Crystal & System & Functional & Remark & Result \\
\hline
a-SiO$_2$ with 4.1 surface OH sites per nm² & band of the Hf-Cl stretch of Cl bonded to Hf (one mode per cell) at the reacting site before the step O-H* + (O)2HfCl2* → (O)3HfCl* + HCl (earlier: HfCl4 binds at O-H and loses Cl as HCl, then the grafted group loses Cl as HCl to another O-H), 1.5 nm² surface cell & rev-vdW-DF2 & such values missed their lab check in r2SCAN+rVV10; one small patch, and a learned potential made the glass; less sure, as it couples to atoms that were held & wave number (harmonic) 387 cm^-1 \\
otherwise H-covered Si(110) & band of the Si-Si stretch of SiH3 bonded to Si (mixed with the motion of the slab's own bonds; one mode per cell) at the reacting site after the step SiH4(g) → SiH3* + H* (at two bonded surface atoms (bare Si and bare Si)), 1.3 nm² cell & rev-vdW-DF2 & the product may have lower forms; less sure, as it couples to atoms that were held & wave number (harmonic) 438 cm^-1 \\
4H-SiC & (N$_\text{i}$ + P$_\text{Si}$) complex, 4H polytype, charge 0, Cs symmetry, local vibrational mode: the highest of 3, an asymmetric C-N-P stretch & RPBE at r2SCAN's lattice & - & wave number within the harmonic approximation 1350 cm^-1 \\
β-Si$_3$N$_4$(0001) with NH$_2$ and NH coverages of 6.0 and 6.0 nm⁻² & band of the scissor of CH2 bonded to two C (one mode per cell) at the reacting site after the step N-H* + Si(nPr)Cl3 → N-Si(nPr)Cl2* + HCl, 1.5 nm² surface cell & rev-vdW-DF2 & such values missed their lab check in r2SCAN+rVV10; the product may have lower forms & wave number (harmonic) 1427 cm^-1 \\